{"compound": "amorphous InGaZnO4 (cooled at 3 K/ps)", "system": "In atom (neighbours O at 2.03, 2.09, 2.11, 2.19 and 2.27 Å; nearest metal Zn at 3.07 Å), defect-free, quenched sample 5", "method": "HSE06 ΔSCF on r²SCAN geometries", "remark": "not checked against measurements; a learned potential made the glass", "core-electron binding energy shift ΔCEBE of In 3d from the In mean in the defect-free film [eV]": -0.16}